Computed values

compound	space group	case	method	electron effective mass m* [m₀]	expt.
YScB2O6	R-3	+1% biaxial strain in the (0001) plane	LDA	1.39	-
cubic Ga4As3P	No. 215	lattice fixed to that of Al4As3P	r2SCAN	0.07	GaP0.25As0.75 (alloy, F-43m): electron mass 0.15 m_e (5.7e+18 carriers per cm³, 300 K, n-type, reflectivity and Faraday rotation)